Calculated properties

[DFT-r2SCAN] RhNb2Hf2 (space group #139), yttrium dissolved at low concentration: enthalpy of solution of Y = 0.75 eV, E_sol(Y) at the solubility limit = 0.88 eV, V(cell with one Y solute) − V(pristine cell) = 6.0 Å³
[DFT-r2SCAN] ZnIrZr2 (space group #225): shear modulus G = 20 GPa, Young's modulus E = 58 GPa
[DFT-r2SCAN] Pd3CaP (space group #129): average volume per atom = 17.6 Å^3/atom
[DFT-r2SCAN] NiMgSc (space group #189), (10-10) surface, spin polarization neglected: surface energy σ = 1.28 J m⁻²
[DFT-r2SCAN] InO3H3 (space group #148), (11-20) surface: surface energy σ = 0.80 J m⁻²
[r2SCAN+rVV10] LiHC2O2 (space group #2): shear modulus G = 20 GPa, Young's modulus E = 53 GPa
[DFT-r2SCAN] Ni7Ge (space group Fm-3m): shear modulus G = 95 GPa, Young's modulus E = 247 GPa
[r2SCAN+rVV10] Mg3SeS2 (space group #164): mass density = 3.25 g/cm3, energy above the convex hull of competing phases = 11 meV atom⁻¹, energy of cohesion = 4.00 eV atom⁻¹
[r2SCAN+rVV10] CuAg2SbTe4 (space group #121): shear modulus G = 12 GPa, Young's modulus E = 33 GPa
[the study of a defect (r2SCAN, against HSE06's band edges, with one trapped carrier's self-interaction removed)] NbTaLi2O6 (space group #146), Li self-interstitial: defect formation energy (DFE) with EF at the center of the band gap, under defect-favoring growth conditions = -0.59 eV, interstitial E_f at EF = Eg/2 (elemental chemical potential) = -2.34 eV
[DFT-HSE06] NbFeO4 (space group #12): total magnetic moment per atom = 0.00 μ_B/atom
[HSE06, as a correction to r2SCAN+rVV10] HfC2N4 (space group #60), (010) surface: E_vac − E_VBM (HSE06) = 7.53 eV, EA (HSE06, most stable surface) = 3.40 eV
[r2SCAN+rVV10] In31IrSb32 (space group #215): average volume per atom = 34.4 Å^3/atom
[DFT-r2SCAN] Cu3O2F2 (space group P21/c): ΔEf = -1.19 eV atom⁻¹
[r2SCAN, against HSE06's band edges] monoclinic TaRbO3, O vacancy: oxygen vacancy donor level below the conduction band minimum = 1.09 eV, depth of the deepest CTL from the closest band edge = 1.43 eV
[G0W0 with spin-orbit coupling] BiYCaSrO6 (space group #4): computed band-gap energy = 4.44 eV
[DFT-HSE06] PrOS (space group Cmce) (remark: 4f levels left out): computed Eg^dir = 3.05 eV, bandgap calculated with spin–orbit coupling (SOC) = 2.41 eV
[DFT-r2SCAN] SnHf2C MAX phase, (0001) surface: hydrogen adsorption energy calculated with the r²SCAN functional = -1.58 eV
[the study of doping limits (r2SCAN+rVV10, against HSE06's band edges)] Ag2Se (space group #62): n-type pinning energy below the CBM = -0.45 eV
[DFT-r2SCAN] Os35YTb18Si36 (space group #5): mass density = 11.61 g/cm3, energy above the convex hull of competing phases = 30 meV atom⁻¹, density of states at the Fermi level = 0.51 per eV per atom
[the study of doping limits (r2SCAN+rVV10, against HSE06's band edges)] CdIn2GeAs4 (space group I-42m): n-type pinning energy below the CBM = -0.29 eV, EF − EV at the p-type doping limit = 0.13 eV, minimum of the electron and hole doping limits = -0.29 eV
[DFT-r2SCAN] Tl3BO3 (space group #176), (0001) surface: surface energy σ = 0.20 J m⁻²
[DFT-PBEsol] AuTi3N (space group #221) (remark: the magnetic order is undecided): total magnetic moment per atom = 0.10 μ_B/atom
[DFT-r2SCAN] CdBaP (space group #12): total magnetic moment per atom = 0.00 μ_B/atom
[r2SCAN+rVV10] ZnSr2Si2O7 (space group #113): elongation of the Wulff shape = 1, ECS flatness = 1.29, Wulff area fraction of the main facet family = 41 %, surface energy weighted by Wulff facet area fractions = 1.25 J m⁻², formation energy of a 5 nm nanoparticle = -2.929 eV atom⁻¹, Wulff shape sphericity Ψ = 0.95
[r2SCANh] Sn4MgCa23O32 (space group #65): ΔEf = -2.96 eV atom⁻¹
[r2SCAN+rVV10] AuSb3 (space group #166): ΔEf = 0.00 eV atom⁻¹
[r2SCAN+rVV10] Ga2MgTe2Se2 (space group #5): computed band-gap energy = 2.01 eV
[r2SCAN+rVV10] La5AlTe4 (space group I4/m): mass density = 6.05 g/cm3, energy above the convex hull of competing phases = 16 meV atom⁻¹, energy of cohesion = 5.04 eV atom⁻¹, density of states at the Fermi level = 0.44 per eV per atom
[RPBE] AuIrBa6 (space group #12), (010) surface: H adsorption energy (RPBE) = -0.36 eV
[DFT-r2SCAN] double perovskite ScCa2SbO6: total magnetic moment per atom = 0.00 μ_B/atom
[r2SCAN+rVV10] C2ONSF (space group #29), (301) surface: surface energy σ = 0.14 J m⁻²